Calculated properties

Co5 Mn1 Zn2(100) surface [No. 139], 8.0-Å-thick slab
functional: GGA-PBEsol
net magnetization: 1.23 μB per atom

Co5 Pd1(10-10) surface [No. 164], 4.4-Å-thick slab
functional: r²SCAN
net magnetization: 1.65 μB per atom

Fe3 Mn1(100) surface [No. 139], 6.9-Å-thick slab
functional: BEEF-vdW
remark: doubtful
net magnetization: 1.53 μB per atom

As2 Ni2 U1(100) surface [No. 129], 8.3-Å-thick slab
functional: BEEF-vdW
net magnetization: 0.46 μB per atom

O7 Ti2 V2(010) surface [No. 2], 15.0-Å-thick slab
functional: SCAN+rVV10
net magnetization: 0.36 μB per atom

Fe3 Pt4 Ti2(001) surface [No. 12], 7.7-Å-thick slab
functional: PBEsol+SOC
net magnetization: 0.95 μB per atom

Ir1 Li4 O4(101) surface [No. 87], 9.8-Å-thick slab
functional: HSE
remark: not the ground state; doubtful: two programs disagree under PBEsol
net magnetization: 0.33 μB per atom

Ga1 Ni4 Pt4 [No. 139]
functional: GGA-PBEsol
net magnetization: 0.20 μB per atom